Computed values

When an O atom (bonded to H and C; donating an H bond to O) of intact adsorbed acetic acid on β-Ga2O3 (010) surface without adsorbates (coverage 0.73 per nm²) is calculated with HSE06 ΔSCF on r2SCAN+rVV10 geometries (remark: not checked against measurements; the surface is metastable, as it has a lower form; at best metastable, as a reacted form is lower; a bond of the surface opens), the O 1s core-electron binding energy shift (ΔCEBE) relative to the O with bonded neighbours H and C in AcOH vapour is -2.66 eV.

When the reaction Al(N(CH3)2)I* → Al(N(CH3)2)* + I* on Al/Cu-terminated η2-CuAl(001) (axes b < c < a) is calculated with rev-vdW-DF2, the TS Al···I distance (bond cleavage) is 3.24 Å, the imaginary frequency of the transition state (magnitude, rigid slab) is 39 cm-1, the net Bader charge of the adsorbate at the transition state is -0.92 e and the zero-point energy correction to the forward activation energy is -0.02 eV.

We ran r2SCAN on r2SCAN+rVV10 geometries on a surface Si atom (bonded to 2 Si and Ge, and to O of the adsorbate; 2.8 Å below the adsorbate-free surface's top heavy atom) beside reacted RuO4 (split into O2Ru (on Ge and Si), O (on Si) and O (on Ge and Si)) on Si0.5Ge0.5(100), with OH on each dimer's Si and H on its Ge, on alternate sides of the row (coverage 0.82 per nm²) (remark: one random arrangement of the alloy; other products may be lower) and found that its ground-state Bader charge of Si is 0.74 e and its Bader charge on Si in the core-hole state, including the charge of the hole is -0.11 e.

We ran PBEsol on La migration along the Σ5 (210)[001] symmetric tilt grain boundary in fcc Rh (remark: the same calculation in r2SCAN missed its lab check) and found that its substitutional lanthanum energy relative to the most stable lanthanum state there is 1.19 eV, its ΔE(La_Rh–V_Rh) vs. the lowest-energy La configuration there is 0.00 eV and its La interstitial(cy) energy relative to the La ground-state configuration there is 2.27 eV.

When a Ga atom (bonded to 4 O; 3.12 Å from the defect) at an O vacancy (charge +2; the missing O was bonded to 3 Ga; nearest metals Ga at 2.0 Å, Ga at 2.5 Å, Ga at 3.1 Å, Ga at 3.5 Å and Ga at 3.5 Å) in a-GaZnO (Ga:Zn = 2:1) is calculated with LAK on r2SCAN geometries (remark: such values missed their lab check; a learned potential made the glass), the ⁷¹Ga C_Q is 23.6 MHz.

We ran HSE06 + transition-state theory with a kT/h prefactor on an intact Si-O bond near the interface of m-HfO2(001) on amorphous SiO2 (0.6 Å into the amorphous SiO2 from interface 1, total charge 0, reaction: Si-O + HCl → Si-Cl + H-O) (remark: one path at one site in one model; the bonds that change differ from those named; an end point may not be fully relaxed; not checked against measurements) and found that its log10 k_f (k_f in s⁻¹, ZPE-corrected) at 125 °C is -13.7, its log10 k_f (k_f in s⁻¹, ZPE-corrected) at 400 °C is -2.6, its decadic logarithm of the ZPVE-corrected rate constant of the reverse reaction in s⁻¹ at 125 °C is 4.5 and its decadic logarithm of the ZPVE-corrected rate constant of the reverse reaction in s⁻¹ at 400 °C is 8.2.

We ran r2SCAN on an H atom (neighbours Ga at 1.56 Å (which has 3 O), Zn at 1.96 Å (4 O), Zn at 2.07 Å (5 O); nearest O at 2.53 and 2.56 Å) at an O vacancy holding two H (charge +2; as one H on metal and a hydroxyl; the missing O was bonded to 2 Ga and 2 Zn; nearest metals Zn at 1.5 Å, Ga at 1.9 Å, Zn at 2.2 Å, Ga at 2.3 Å and Ga at 3.3 Å) in amorphous In-Ga-Zn oxide (In:Ga:Zn = 1:3:2) (remark: such values missed their lab check, which had only other elements; a learned potential made the glass) and found that its electric quadrupole coupling constant C_Q of the ²H nucleus is 0.081 MHz and its quadrupolar asymmetry parameter η_Q is 0.29.

We ran HSE06 on r2SCAN geometries on an O atom (bonded to 4 Zn at 1.94 to 1.97 Å) in amorphous Ga-Zn oxide (Ga:Zn = 1:5) (defect-free, quenched sample 7) (remark: such values missed their lab check; a learned potential made the glass) and found that its ¹⁷O quadrupole coupling constant (C_Q) is 1.66 MHz.